Computed values

Task: estimate the PBE result for an ultrathin sheet of TaAsBr.
Answer: length of lattice vector a 3.494 Å and geometric thickness (center to center of the outermost atoms) 3.445 Å

Task: estimate the PBEsol result for substitutional Y on the Zr site in rutile-type ZrO2 (1-in-8 replacement).
Answer: length of lattice vector a 4.891 Å, unit cell dimension c 3.269 Å, average distance from the impurity site to the 6 nearest atoms 2.226 Å and relative change in mean atomic volume 2.557 %

Q: What does r2SCAN give for Sc4IrCuZn2 (space group R-3m)?
A: The length of lattice vector a is 4.629 Å and the unit cell dimension c is 22.67 Å.

Q: What does PBE give for hexagonal CuLa3GeSe7 (space group P6_3, No. 173)?
A: The length of lattice vector a is 10.80 Å and the unit cell dimension c is 6.207 Å.
When it is measured, a = 10.725 Å (hexagonal).

Q: What does PBEsol give for Mn substituting for Ir in IrSi (space group P213) (1 in 16)?
A: The length of lattice vector a is 4.715 Å, the average distance from the impurity site to the 13 nearest atoms is 2.671 Å and the relative change in mean atomic volume is -0.900 %.

Q: What does PBE give for cubic SnGe (space group F-43m, No. 216)?
A: The length of lattice vector a is 6.215 Å.

Q: What does PBEsol give for a Zn substitutional in cubic Cu (space group Fm-3m, No. 225) (1-in-27 replacement)?
A: The length of lattice vector a is 3.565 Å, the average distance from the impurity site to the 12 nearest atoms is 2.531 Å and the relative change in mean atomic volume is 0.559 %.

Q: What does r2SCAN give for trigonal Nb2TaHfN4 (space group P3m1, No. 156)?
A: The length of lattice vector a is 2.998 Å and the unit cell dimension c is 11.14 Å.

Task: estimate the PBE result for substitutional Ge on the P site in cubic Ga4SbP3 (space group P-43m, No. 215) (1-in-12 replacement).
Answer: length of lattice vector a 5.699 Å, average distance from the impurity site to the 4 nearest atoms 2.468 Å and relative change in mean atomic volume 0.750 %

Task: estimate the PBEsol result for Zn substituting for In in In3GaN4 (space group P-43m) (1 in 12).
Answer: length of lattice vector a 4.830 Å, average distance from the impurity site to the 4 nearest atoms 2.042 Å and relative change in mean atomic volume -1.646 %

Q: What does PBE give for monoclinic Mo5Nb (space group P2/m, No. 10)?
A: The length of lattice vector a is 2.754 Å, the unit cell dimension b is 4.495 Å, the unit cell dimension c is 7.814 Å, the ρ is 9.829 g/cm³, the average nearest-neighbour interatomic distance is 2.725 Å and the interaxial angle β in the conventional cell is 90.01 degrees.

Task: estimate the LDA result for substitutional Mn on the Co site in orthorhombic CoKO2 (space group Cmme, No. 67) (1-in-8 replacement).
Answer: length of lattice vector a 5.233 Å, unit cell dimension b 5.221 Å, unit cell dimension c 7.718 Å, d_avg (doped site to nearest atom) 1.707 Å and relative change in mean atomic volume 0.305 %

Task: estimate the PBEsol result for orthorhombic SnPbOF2 (space group Pmmn, No. 59).
Answer: length of lattice vector a 7.955 Å, unit cell dimension b 7.971 Å, unit cell dimension c 5.584 Å, ρ 7.126 g/cm³, average nearest-neighbour interatomic distance 2.281 Å and shortest interatomic distance 2.116 Å

Q: What does PBE give for trigonal Mg2Cd4S3Se3 (space group P-3m1, No. 164)?
A: The length of lattice vector a is 3.905 Å and the unit cell dimension c is 19.30 Å.

Task: estimate the PBE result for tetragonal ZrHfGe2O8 (space group I-4, No. 82).
Answer: length of lattice vector a 4.901 Å and unit cell dimension c 10.64 Å

Q: What does PBEsol give for trigonal GaAl5N4As2 (space group P31m, No. 157)?
A: The length of lattice vector a is 5.926 Å, the unit cell dimension c is 5.525 Å, the ρ is 4.057 g/cm³, the average nearest-neighbour interatomic distance is 1.989 Å and the average nearest-neighbor distance around As (CN = 4) is 2.350 Å.

Task: estimate the PBE+D3(BJ) result for substitutional Sb on the S site (site 3 of 4) in trigonal SnZrS4 (space group P3m1, No. 156) (with 2.78% antimony).
Answer: length of lattice vector a 3.652 Å, unit cell dimension c 11.66 Å, average distance from the impurity site to the 3 nearest atoms 3.010 Å and relative change in mean atomic volume 0.367 %

Task: estimate the PBEsol result for substitutional Ti on the Ge site in tetragonal ZrGeO4 (space group I4_1/a, No. 88) (1-in-4 replacement).
Answer: length of lattice vector a 4.891 Å, unit cell dimension c 10.50 Å, average distance from the impurity site to the 4 nearest atoms 1.844 Å and relative change in mean atomic volume 0.608 %

Q: What does r2SCAN give for substitutional In on the Ge site (site 2 of 2) in monoclinic Ge3SiO8 (space group C2, No. 5) (1-in-6 replacement) (remark: doubtful)?
A: The length of lattice vector a is 7.157 Å, the unit cell dimension b is 7.138 Å, the unit cell dimension c is 7.084 Å, the average distance from the impurity site to the 4 nearest atoms is 2.032 Å and the relative change in mean atomic volume is 3.736 %.

Task: estimate the PBE result for cubic Hf4CN3 (space group Pm-3m, No. 221).
Answer: length of lattice vector a 4.563 Å

Q: What does r2SCAN give for substitutional N on the C site (site 4 of 5) in trigonal SiC (space group P3m1, No. 156) (with 5% nitrogen)?
A: The length of lattice vector a is 3.073 Å, the unit cell dimension c is 12.56 Å, the average distance from the impurity site to the 4 nearest atoms is 1.918 Å and the relative change in mean atomic volume is -0.527 %.

Task: estimate the PBE+D3(BJ) result for substitutional Sn on the In site in trigonal Ga3InTeSe3 (space group P3m1, No. 156) (1-in-4 replacement).
Answer: length of lattice vector a 3.915 Å, unit cell dimension c 16.27 Å, average distance from the impurity site to the 4 nearest atoms 2.772 Å and relative change in mean atomic volume 0.157 %

Q: What does PBEsol give for Hg substituting for Al (next to 1 As and 3 Sb) in In2Al2SbAs3 (space group R3m) (1 in 8)?
A: The length of lattice vector a is 4.241 Å, the unit cell dimension c is 42.14 Å, the average distance from the impurity site to the 4 nearest atoms is 2.701 Å and the relative change in mean atomic volume is 0.824 %.

Q: What does r2SCAN+D3(BJ) give for substitutional Br on the S site (site 3 of 3) in trigonal SnHf2S6 (space group P-3m1, No. 164) (1-in-24 replacement)?
A: The length of lattice vector a is 3.630 Å, the unit cell dimension c is 17.77 Å, the average distance from the impurity site to the 3 nearest atoms is 2.771 Å and the relative change in mean atomic volume is 0.392 %.